Simulation summary

AgAuS (space group Ima2, no. 46), P1 ordered phase, 50% dissimilar pairs | PET-OMat-S+D3(BJ) (machine-learned potential) | formation enthalpy: -0.01 eV per atom
SnZn7S7Se (space group P3m1, no. 156) | PBEsol+D3(BJ) | formation enthalpy: -0.75 eV per atom
C6F6 (space group P2_1/c, no. 14) | PET-MAD-S 1.6+D3(BJ) (machine-learned potential) (remark: doubtful: it relaxed to a cell whose proportions differ from the given one's by over 8%) | formation enthalpy: -0.96 eV per atom
Fe2As2N3Br3 (space group P1) | HSE06 (remark: doubtful: it includes the strain energy of another functional's geometry) | formation enthalpy: 0.04 eV per atom
CoNi8CuSn2 (space group P3m1, no. 156) | PBEsol | formation enthalpy: -0.01 eV per atom
FeV2TeS5 (space group Cm, no. 8) | SevenNet-0 (machine-learned potential) (remark: doubtful: it includes the strain energy of another functional's geometry) | formation enthalpy: -0.46 eV per atom
CdGa2O4 (space group R3m, no. 160) | LDA (remark: doubtful: it includes the strain energy of another functional's geometry) | formation enthalpy: -1.96 eV per atom [experiment: CdGa2O4 (cubic): formation enthalpy -1355.6 kJ/mol (298 K)]
Pd7Al3 (space group C2/m, no. 12) | vdW-DF-cx (remark: doubtful: it includes the strain energy of another functional's geometry) | formation enthalpy: -0.73 eV per atom
Au2AgSn (space group P4/mmm, no. 123) | r²SCAN | formation enthalpy: -0.04 eV per atom
Cu2CdSiSe4 (space group Pmn2_1, no. 31) | vdW-DF (remark: doubtful: it includes the strain energy of another functional's geometry) | formation enthalpy: -0.30 eV per atom
CaZn3O4 (space group P1, no. 1), P1 ordered phase, 42% dissimilar pairs | PBEsol | formation enthalpy: -1.80 eV per atom
Zr4Hg (space group C2/m, no. 12) | PBEsol | formation enthalpy: -0.12 eV per atom
FeCo5 (space group Cmmm) | r²SCAN | formation enthalpy: -0.04 eV per atom
PtNiAl2 (space group P4/mmm, no. 123) | MS-PBEl | formation enthalpy: -0.87 eV per atom
YSeS (space group Cm) | HSE06 | formation enthalpy: -1.85 eV per atom
SrVAsO6 (space group P312, no. 149) | LDA (remark: doubtful: it includes the strain energy of another functional's geometry) | formation enthalpy: -2.50 eV per atom
PoCl2 (space group P4/mmm, no. 123), optimization started from an orthorhombic Pmmm cell | LDA | formation enthalpy: -0.44 eV per atom
Co3Ni2 (space group P4/mmm) | BEEF-vdW | formation enthalpy: 0.00 eV per atom
MgSc2TiO (space group P4/mmm, no. 123) | r²SCAN | formation enthalpy: -1.23 eV per atom
Sc2MnNi2 (space group Immm, no. 71) | r²SCAN (remark: not the ground state) | formation enthalpy: -0.40 eV per atom
Ca9Te2SeC9 (space group P-62m, no. 189) | SCAN+rVV10 (remark: doubtful: it includes the strain energy of another functional's geometry) | formation enthalpy: -0.67 eV per atom
YAu4Ag2 (space group I4/mmm, no. 139) | r²SCAN | formation enthalpy: -0.42 eV per atom
Pt2Cu4Al (space group R3m, no. 160) | PET-OMat-S (machine-learned potential) | formation enthalpy: -0.15 eV per atom
TiS2 (space group P42/mnm) | r²SCAN | formation enthalpy: -1.41 eV per atom [experiment: TiS2 (A (low-temperature solid), P-3m1): formation enthalpy -407.1 kJ/mol (298 K)]
Hf2TiS6 (space group P-31m, no. 162) | r2SCAN+rVV10 | formation enthalpy: -1.77 eV per atom
ordered Hf0.5Zr0.5Ni2 (space group F-43m, no. 216) | SevenNet-l3i5 (machine-learned potential) | formation enthalpy: -0.45 eV per atom
Co2PtGeSi2 (space group P4/mmm, no. 123) | PBEsol | formation enthalpy: -0.30 eV per atom
Ti3GeO (space group Pm-3m) | SevenNet-0 (machine-learned potential) | formation enthalpy: -1.44 eV per atom
Ta2SnS4Se2 (space group P3m1, no. 156) | r2SCAN+rVV10 (remark: doubtful: it includes the strain energy of another functional's geometry) | formation enthalpy: -0.80 eV per atom
NbGeC2 (space group P3m1) | SevenNet-l3i5 (machine-learned potential) | formation enthalpy: 0.27 eV per atom
ordered Ta1.5Nb0.5Ru (space group P-1, no. 2) | r2SCAN+SOC (remark: doubtful: it includes the strain energy of another functional's geometry) | formation enthalpy: -0.32 eV per atom
VZrS4 (space group I-4, no. 82) | PBEsol | formation enthalpy: -0.85 eV per atom